According to DFT (r2SCAN), CsTlCrO4 in P21/m has a conduction-band density-of-states effective mass of 7.9 m_e, an effective density of states at the conduction band edge at room temperature of 5.6e+20 per cm³, a CB1–CB2 separation of 0.00 eV, an effective mass of holes of 1.3 m_e, a density of states effective mass of holes of 1.9 m_e and a VB effective density of states at room temperature of 6.6e+19 per cm³.

According to r2SCAN+rVV10, SrSe3 in P21 has a conduction-band density-of-states effective mass of 0.71 m_e, an effective density of states at the conduction band edge at room temperature of 1.5e+19 per cm³, a CB1–CB2 separation of 0.58 eV, an effective mass of holes of 1.7 m_e, a density of states effective mass of holes of 3.9 m_e and a VB effective density of states at room temperature of 1.9e+20 per cm³.